Calculated properties

At the r2SCAN level, interstitial O near the interface of amorphous Al2O3 on amorphous In3GaZn2O8 (2.2 Å into the amorphous Al2O3 from interface 1, bonded to 1 Al + 1 In + 1 O at charge +2, bonded to 2 Al + 1 In at charge -2) (remark: one site in one model; the defect moves or rebonds away from this site; not converged with the cell's size; its depth differs with its charge; the same calculation in HSE06 missed its lab check) shows an effective correlation energy U_eff at charge state -1 of 0.41 eV. At the r2SCAN level, Pt on Ga's site in β-Ga2O3 [C2/m] (charge -1, on the Ga site with 6 O at 1.94 to 2.07 Å, atom: O with 3 Ga at 1.88 to 2.08 Å and 1 Pt at 2.07 Å, 2.1 Å from the defect) shows a ground-state Bader charge of O of -1.20 e and a Δq_Bader(O) relative to the pristine bulk of 0.11 e. At the r2SCAN+rVV10 level, the reaction O-H* + SiMe2Cl2 → O-SiMe2Cl* + HCl (first ligand exchange) on (101)-oriented alpha-cristobalite SiO2 with a silanol number of 4.9 OH/nm2 (all single silanols) (periodic cell with a 1.63 nm² cross section) shows a TS bond length of the new H-Cl bond of 2.42 Å, a TS bond length of the new Si-O bond of 2.05 Å, a saddle-point distance R(O···H) of the bond broken in the reaction of 0.98 Å and a saddle-point distance R(Si···Cl) of the bond broken in the reaction of 2.25 Å. At the r2SCAN level, the wurtzite polymorph of Zn0.67Mg0.33O with S substituting for 2.08 of every 100 anions (fully relaxed, one Zn32Mg16O47S SQS, lowest unconstrained polarization switching pathway found for 48 f.u.) (remark: not checked against measurements; its saddle is one of uniform reversal) shows a polarisation switching barrier of 70.4 meV per formula unit. According to PBEsol (partly with r2SCAN force constants) + T-matrix and Boltzmann transport, interstitial H in zinc-blende AlP [F-43m] (charge -1, no free-carrier scattering, 1e20 defects/cm³) (remark: the same calculation in r2SCAN missed its lab check on dopants that give free carriers; the defect's scattering is probably a little low; rough, as an atom is too loosely held to be harmonic) has a reduction in lattice thermal conductivity at 300 K of 54 % and a defect-induced thermal resistivity at 300 K of 14 m K/kW. At the LAK on r2SCAN geometries level, an O atom (bonded to 2 In and 1 Ga; 2.95 Å from the defect) at an O vacancy (charge +2; the missing O was bonded to 2 In and 2 Zn; nearest metals Zn at 2.2 Å, In at 2.2 Å, Zn at 2.6 Å, In at 2.6 Å and Ga at 3.3 Å) in non-crystalline In–Ga–Zn oxide with [In]:[Ga]:[Zn] = 5:1:6 (remark: such values missed their lab check; a learned potential made the glass) shows a C_Q (e²qQ/h) of ¹⁷O of 4.70 MHz. At the DD-PBE0 on HSE06 geometries level, a defect pair of a Ge-on-Al substitution and a Ge-on-Al substitution in alpha-Al2O3 (charge +1, spin 1/2, about C3 symmetry, nucleus: Ge with 6 O at 1.87 to 1.94 Å, part of the defect, 2.84 Å from the atom with the most spin) (remark: this charge is never the stable one; the isotropic part lacks core polarization) shows an isotropic ⁷³Ge hyperfine constant of 0.12 MHz and a uniaxial part (A∥ − A_iso)/2 of the Ge-73 hyperfine tensor of -0.13 MHz. According to r2SCAN+rVV10, one sulfur atom on free-standing monolayer hexagonal BN with a four-atom pore made by removing one N and its three neighbours (remark: r2SCAN+rVV10 missed the one such barrier measured; bonds of the sheet break open; the top is no saddle, but the path's highest minimum) has an E(TS) − E(sheet) − E(free atom) for passage through the sheet of -6.73 eV and a penetration TS energy referenced to an adatom on the defect-free sheet of -5.98 eV. At the r2SCAN+rVV10 level, the reaction Si-O + CH3OH → Si-OCH3 + H-O of one molecule with one Si-O bond in borophosphosilicate glass with three B and two P to 14 Si (modelled as Si28B6P4O75) (at one 1.6 Å bond picked as typical, with the attacked Si bonded to 4 O, and the leaving O to 2 Si at an angle of 138° to the bond) (remark: the glass is a bond-switching model) shows a calculated Γ-point band gap of the cell before the molecule is introduced of 5.61 eV, a calculated Eg(Γ) of the cell in the reactant complex of 5.29 eV and a calculated supercell band gap at Γ in the product state of 5.40 eV. According to PBEsol, Lu:HfO2 in the antipolar Pbca phase, 6.25 cation% Lu, with compensating V_O on 1.56% of O sites (in-plane lattice fixed to the polar phase's (111) plane at 0% biaxial strain, most stable orientation of this phase, one Hf30Lu2O63 special quasirandom structure) (remark: not checked against measurements) has a shortest axis of the pseudocubic unit cell of 5.007 Å, an intermediate-length cell edge in the pseudocubic setting of 5.074 Å and a pseudocubic long-axis length of 5.226 Å. At the PBEsol level, tetragonal (P42/nmc) HfO2 with Ca on 3.12% of the cation sites and Mo on 3.12% of the cation sites (stress-free, one quasi-random Hf30CaMoO64 cell) (remark: the same calculation in r2SCAN+rVV10 missed its lab check; the tetragonal cell is distorted, and is tetragonal only on average; linear only in small fields) shows a mean static dielectric constant at fixed strain of 47.9, a lowest principal static dielectric constant at constant strain of 21.7, an intermediate principal value of the clamped static dielectric tensor of 57.9 and an ε_max^S (static, largest principal value) of 63.9. According to r2SCAN, an O atom (bonded to 2 In and 1 Ga; 3.48 Å from the defect) at interstitial H (charge +1; as a hydroxyl; nearest metals Zn at 2.3 Å, Zn at 2.5 Å, Zn at 2.8 Å, Ga at 3.1 Å and Zn at 3.1 Å) in amorphous In-Ga-Zn oxide (In:Ga:Zn = 3:1:2) (remark: not checked against measurements; a learned potential made the glass; without the cell's charged background, about 0.2 eV higher per unit of positive charge; with the core hole its sign may differ) has an initial-state O 1s core-level binding energy shift relative to the O average in the defect-free film of -0.04 eV and an O 1s BE shift (initial state only, same atom, defective minus pristine) of -0.01 eV. According to r2SCAN, a Ga atom (bonded to 4 O at 1.79 to 1.95 Å) in amorphous In-Ga-Zn oxide (In:Ga:Zn = 1:4:1) (defect-free, quenched sample 7) (remark: such values missed their lab check; a learned potential made the glass) has a C_Q (e²qQ/h) of ⁷¹Ga of 25.2 MHz and an asymmetry parameter of the nuclear quadrupole interaction of 0.79. At the DD-r2SCAN level, a vanadium-on-Mg substitution in MgO (spin state with total moment 2 μB for defect charge +1 and 3 μB for defect charge 0) shows a (0/+) level relative to the valence band maximum of 4.56 eV and a donor ionization energy (0/+) of 4.06 eV. According to r2SCAN, polar orthorhombic (Pca21) ZrO2 with Sr on 6.25% of the cation sites and compensating vacancies on 3.12% of the O sites (clamped to the polar phase's (001) plane at 0% biaxial strain, in its own lowest orientation, one quasi-random Zr30Sr2O62 cell) (remark: not checked against measurements) has a shortest axis of the pseudocubic unit cell of 5.079 Å, an intermediate-length cell edge in the pseudocubic setting of 5.149 Å and a pseudocubic long-axis length of 5.310 Å. At the LDA level, zinc-blende-type AlN alloyed with Be and Sn at cation fractions of 4.17% and 4.17%, respectively (no applied stress, one SQS realization with cell contents Al44Be2Sn2N48) (remark: not checked against measurements) shows an E − Ewz of 50.1 meV per formula unit. At the HSE06 level, a Nb-on-Si substitution in zinc-blende SiGe (an ordered alloy, charge 0, spin 1/2, about D2d symmetry, nucleus: Ge with 3 Si at 2.39 to 2.40 Å and 1 Nb at 2.54 Å, 2.54 Å from the atom with the most spin, mean of 4 alike) (remark: the isotropic part lacks core polarization) shows an isotropic ⁷³Ge hyperfine constant of 15.5 MHz and a uniaxial part (A∥ − A_iso)/2 of the Ge-73 hyperfine tensor of 0.90 MHz. At the transition-state theory on PBEsol with r2SCAN+rVV10's prefactor level, a single Zr adatom on Nb(110) (remark: the same calculation in r2SCAN+rVV10 missed its lab check on barriers) shows a surface-diffusion hop rate per path, lowest-barrier direction, 25 °C of 2e+09 s⁻¹, a surface-diffusion hop rate per path, lowest-barrier direction, 100 °C of 7.6e+09 s⁻¹ and a surface-diffusion hop rate per path, lowest-barrier direction, 250 °C of 3.4e+10 s⁻¹. According to r2SCAN on r2SCAN+rVV10 geometries, a surface Ti atom (bonded to 5 O, and to F of the adsorbate; 0.4 Å below the adsorbate-free surface's top heavy atom; one of 2 alike) beside reacted XeF2 (split into Xe (with no bond to the surface) and 2 × F (on Ti)) on bare (101) surface of anatase TiO2 (adsorbed at an areal density of 0.86/nm²) (remark: other products may be lower; less sure, as electrons probably drifted into a level that the hole pulls down) has a final-state Bader charge of Ti, including the core-hole charge of 2.16 e. According to r2SCAN, the Si-on-Al substitutional defect at a CsCl-type NiAl Σ5 (210)[001] symmetric tilt CSL boundary (areal solute density 5.45 atoms/nm²) has a d_min(Si-Ni) of 2.31 Å, a d_min(Si-Al) of 2.83 Å, a nearest-neighbor Si-Si distance (shortest) of 2.86 Å, a q_Bader(Si solute) of 0.39 e and an increase in normal expansion over the pure, solute-free grain boundary of -0.06 Å. At the r2SCAN-D4//rev-vdW-DF2 level, V(acac)3 in the solid state (molecular crystal, space group P21/c) (remark: the same calculation in rev-vdW-DF2 missed its lab check on differences between like compounds; melting and decomposition are ignored; this method overstates metal-organics' vapor pressures, on average over tenfold; the crystal's vibrations may need more k-points) shows a log10 VP (Pa, 25 °C) of -2.7, a log10 VP (Pa, 100 °C) of 1.7, a log10 VP (Pa, 150 °C) of 3.7, a log10 VP (Pa, 200 °C) of 5.3 and a sublimation point at 1 Torr of 384 K. According to r2SCAN, Cl at the bcc W Σ5 (310)[001] symmetric tilt GB (areal solute density 1/0.79 nm⁻²) (remark: only its sign was checked against measurements) has a Rice-Wang ΔW_sep per solute, no solute migration to a better surface site after cleavage (< 0 embrittling) of -5.18 eV and a change in work of separation per area, solute retained at the site exposed by cleavage of -1.05 J m-2. At the PBEsol at r2SCAN's lattice level, a defect pair of interstitial H and interstitial H in HfZrO4 [Pc] (polar orthorhombic phase, Hf and Zr in alternate (001) planes, charge -2, C1 symmetry, local vibrational mode: the highest of 6) shows an ω_harm (96-site cell, 1 k-point) of 1628 cm-1. At the rev-vdW-DF2 level, F loss from TaF5* to give TaF4* and F* on the Al-terminated (110) facet of Al3Ta already carrying 17.2 H adatoms per nm² (simulation cell of 1.4 nm² in the surface plane) (remark: this method missed its lab check on clean surfaces' barriers; the surface itself rearranges; the search may have missed a lower arrangement of the layer; may include a further rebuilding of the surface; any barrier to entering the layer is left out) shows a TS energy vs. gas-phase reactant of -0.71 eV.